DFT results

compound  case  method  remark  result
the gas-phase ion-pair formation e⁻ + Mo(EtCp) → Mo⁺ + EtCp⁻ + e⁻  -  B2GP-PLYP-D3(BJ)//ωB97X-D3(BJ)  not checked against measurements  thermochemical threshold at 0 K 7.65 eV
ScF3(100) at its fivefold site  reaction Sc* + F* + SiCl4(g) → ScCl* + SiFCl3(g) at a top Sc atom (originally bonded to 5 F), 1.62 nm² cell  rev-vdW-DF2//r2SCAN+rVV10  not checked against measurements  ligand uptake energy (negative = exothermic) -0.35 eV
bare bixbyite Y2O3(111)  reaction YCl3(PMe3)* + 3 H* (on O) → Y vacancy holding 3 H + YCl3(PMe3)(g) at a top Y atom (originally bonded to 5 O), 1.94 nm² cell  HSE06-D3(BJ)//r2SCAN+rVV10  not checked against measurements; a state may be metastable  energy required for desorption of the etch product 6.83 eV
gas-phase reaction GeI4 + NH3 → GeI3(NH2) + HI  -  ωB97M-V//PBE0-D3(BJ) in PySCF  not checked against measurements  enthalpy of reaction at 298 K 57.5 kJ mol⁻¹